Calculated properties

We ran r²SCAN on a Zn atom (bonded to 4 O at 1.90 to 2.07 Å) in melt-quenched amorphous InGaZnO4 (quench rate 3 K/ps) (pristine structure from quench run 4) (remark: such values missed their lab check; a learned potential made the glass) and found that its quadrupole coupling C_Q of ⁶⁷Zn is -21.9 MHz and its field-gradient asymmetry η is 0.25.